When NiAs-type BiRh is calculated with PBEsol+SOC, the density of states at the Fermi level is 0.763 states/eV per atom and the average band velocity magnitude at EF is 5.378 10⁵ m/s.
We ran DFT-PBEsol on titanium mononitride (TiN) and found that its density of states at the Fermi level is 0.411 states/eV per atom, its average band velocity magnitude at EF is 7.285 10⁵ m/s, its Voigt–Reuss–Hill shear modulus is 204.3 GPa, its Hill Young's modulus EH is 499.8 GPa, its c11 is 649.0 GPa and its c12 is 126.9 GPa. Experiment gives it a shear modulus of 173 GPa (Brillouin scattering), a Young's modulus of 350 GPa, a C11 of 625 GPa (cubic) and a C12 of 165 GPa (cubic).